HSE06+D3 gives C6H12S2 [P-1] an atomic volume of 10 Å3/atom.
r2SCAN gives CsB3S5 [P1] (+3% uniaxial strain along [100], other dimensions held) a hole effective mass mh* harmonically averaged over directions of 2.301 m_e, an E_strain of 3.912 meV/atom and a uniaxial stress (+ tensile, − compressive) of 1.814 GPa.